{"formula": "Sb at the Σ5 (210)[001] symmetric tilt grain boundary in fcc Cu", "case": "most stable site, one solute atom per 0.86 nm²", "xc": "r2SCAN", "d_min(Sb-Cu) at the Sb solute [angstrom]": 2.69, "Bader charge of solute Sb [e]": 0.07, "Sb solute Voronoi volume [Å³]": 14.7}
{"formula": "4H-SiC", "sg": "P63mc", "case": "O on C's site next to a vacancy of Si, on the hexagonal site of C and the quasi-cubic site of Si, net spin 1 μB at charge -1 and 0 μB at charge -2", "xc": "HSE06", "(-2/-1) level relative to the valence band maximum [eV]": 2.32, "(-2/-1) level's depth below the conduction band minimum [eV]": 0.82}
{"formula": "anatase (TiO2)", "case": "Cu_Ti, charge +1, spin 2, about Cs symmetry, nucleus: O with 2 Ti at 1.91 to 1.93 Å and 1 Cu at 1.94 Å, 1.94 Å from the atom with the most spin", "xc": "DD-PBE0 on HSE06 geometries", "remark": "a lower, rearranged state exists", "¹⁷O hyperfine coupling (Axx + Ayy + Azz)/3 [MHz]": -15.6, "anisotropic part b of the ¹⁷O hyperfine interaction (A∥ = a_iso + 2b) [MHz]": -5.20, "¹⁷O NQCC [MHz]": -4.00, "∫(ρ↑ − ρ↓) dV over the atom's Voronoi cell [electrons]": 0.132}
{"formula": "thermal ALD of Ru on Ru(0001) from Ru(Me-amd)2(CO)2, then O2, then CH3OH", "case": "doses: 10 Pa for 2 s then 100 Pa for 10 s then 100 Pa for 10 s, with 5 s purges, Me-amd: N,N'-dimethylacetamidinate", "xc": "a mean-field microkinetic model on RPBE//rev-vdW-DF2 (worse than guessing on published processes)", "remark": "this model missed its lab check; the model has no sink for the precursor's carbon, so any that stays limits growth; etching; that may be false, as this functional puts deposition too far uphill; etching may be this functional's error", "net Ru atom uptake per ALD cycle at 400 °C [atoms/nm²]": -1.1}
{"formula": "a regular Zn-O bond near the interface of amorphous HfO2 on amorphous InGaZn4O7", "case": "0.2 Å into the amorphous HfO2 from interface 1, total charge 0, reaction: among the atoms of Zn-O + H2O, a step that breaks O-Hf and O-H and forms Ga-O, Zn-O, Zn-O, O-Hf and O-H", "xc": "r2SCAN+rVV10", "remark": "one path at one site in one model; the products have a lower arrangement; not checked against measurements", "energy of the final state relative to the initial state [eV]": 0.52}
{"formula": "low-density amorphous InGaZnO4 (5.53 g/cm³)", "case": "O atom (bonded to 2 In and 1 Zn; 3.04 Å from the defect) (the higher in coupling of 2 such) at an O vacancy holding one H (charge +1; as H on metal; the missing O was bonded to 3 In and 1 Zn; nearest metals In at 1.8 Å, In at 2.5 Å, In at 2.8 Å, In at 2.9 Å and Zn at 3.0 Å)", "xc": "r2SCAN", "remark": "such values missed their lab check; a learned potential made the glass", "electric quadrupole coupling constant C_Q of the O-17 nucleus [MHz]": 5.85, "quadrupole asymmetry parameter η": 0.40}
{"formula": "decomposition CH2N* → HCN* + H* over MnP-structured RhSi (011), Si termination, axes b < a < c", "xc": "optB88-vdW//rev-vdW-DF2", "remark": "the same calculation in rev-vdW-DF2 missed its lab check", "forward barrier Ea,fwd, referenced to the adsorbed reactant [eV]": 1.03}
{"formula": "SiGe (F-43m) with Ga on 3.12% of the Si sites (7.3×10²⁰ cm⁻³)", "case": "ordered alloy, periodic array of neutral dopants, at the undoped r2SCAN lattice, no spin-orbit coupling", "xc": "HSE06 on r2SCAN geometries", "remark": "this method missed its lab check", "optical mass m_opt of the pristine host in the rigid-band approximation (RBA) at equivalent hole doping [m₀]": 0.323, "unscreened free-carrier plasma energy from rigid emptying of the undoped host's valence bands to the same hole concentration [eV]": 1.77}
{"formula": "clean TiN(100) surface", "case": "MoCl5 adsorbed on a full inhibitor layer of hexafluoroacetylacetone (enol) (bound by Hhfac → C5HO2F6* + ½ H2; 2.8 per nm²), less one molecule per cell,, in-plane cell area 1.78 nm²", "xc": "rev-vdW-DF2//r2SCAN+rVV10", "remark": "not checked against measurements; its electronic state is in doubt", "E_ads of the molecule (negative = bound) [eV]": -3.84}
{"formula": "SiMe3(NMe2) adsorbed on hydroxylated monoclinic HfO2(-111), with 2.3 terminal OH, 2.3 bridging OH and 2.3 H2O per nm²", "case": "coverage 0.76 per nm², intact", "xc": "RPA+rSE@PBEsol//r2SCAN+rVV10", "remark": "not checked against measurements", "Ead (negative values indicate attraction to the surface) [eV]": -0.77}
{"formula": "Mo(110)/a-Al2O3/Mo(110) (+6.2 O/nm²)", "case": "O atom (bonded to 2 Al at 1.69 to 1.72 Å with an angle of 141°; 2.5 Å from the defect's centre; 2.6 Å into the amorphous Al2O3 from the electrode's outer plane) at a Mo vacancy (0.3 Å outside the electrode's outer plane) in a stack", "xc": "r2SCAN", "remark": "one small model of the interface; the stack has a lower, rebuilt form", "ground-state atoms-in-molecules (AIM) charge on O [e]": -1.68, "number of electrons gained by the core-ionized atom in bands within ~1 eV of EF": 0.00}
{"formula": "Y(SH)2⁻ + SH channel of dissociative attachment to Y(SH)3 in the gas phase", "xc": "B2GP-PLYP-D3(BJ)//ωB97X-D3(BJ)", "remark": "not checked against measurements", "0 K thermochemical threshold energy [eV]": 2.55}
{"formula": "gas-phase reaction SiCl4 → SiCl3 + Cl", "xc": "PBE0-D3(BJ)", "length of the Si-Cl bond to the dissociating ligand before dissociation [angstrom]": 2.022, "sum of Wiberg-Mayer bond orders to the leaving ligand": 0.91, "relaxed force constant of the cleaved bond, before cleavage [N/m]": 307, "QTAIM charge of the leaving ligand in the reactant [e]": -0.74, "bond snapping energy (electronic, unrelaxed fragments) [kJ mol⁻¹]": 450}
{"formula": "Pt", "sg": "#225", "case": "free-standing 0.69 nm thick (110) film, 5 monolayers", "xc": "RPBE on rescaled PBEsol geometries", "remark": "not checked against measurements", "energy per atom relative to the bulk crystal at 0 K [eV/atom]": 0.446, "excess energy normalized by the nominal surface area at 0 K [J/m2]": 1.59}
{"formula": "Si–H bond cleavage in Si(OH)F2-H by HF in aqueous solution", "case": "extra explicit waters: 3, etchant: 1 M, mechanism: associative", "xc": "ωB97M-V/SMD//B3LYP-D4", "remark": "this method missed its lab check", "maximum Gibbs energy rise from the reactants or any minimum to a later transition state at 25 °C [kJ mol⁻¹]": 63.7, "log10 of the per-bond transition state theory rate in s⁻¹ at 25 °C in 1 M etchant": 1.6, "dilute-limit log k at 25 °C (k = second-order Eyring rate constant per bond in M⁻¹ s⁻¹)": 1.6}
{"formula": "a-Al2O3 (7.2 OH/nm²)", "case": "reaction O-H* + AlMe2(OiPr) → O-AlMe2* + iPrOH (AlMe2(OiPr) = isopropoxodimethylaluminium) at a full inhibitor layer of bis(dimethylamino)dimethylsilane (bound by SiMe2(NMe2)2 + H* → SiC4H12N* + C2H7N; 1.8 per nm²), in-plane cell area 1.11 nm²", "xc": "HSE06-D3(BJ)//r2SCAN+rVV10", "remark": "not checked against measurements; one patch of a glass that a learned potential made; the slab has a lower form", "transition-state level, with the zero of energy at the separated reactants [eV]": -0.49, "activation barrier relative to the adsorbed state [eV]": 1.43, "ETS(inhibited) − ETS(uninhibited), each at its best site [eV]": 1.92, "reaction energy from the separated reactants to the adsorbed products [eV]": -1.02, "reaction energy from the separated reactants to the separated products [eV]": -0.64}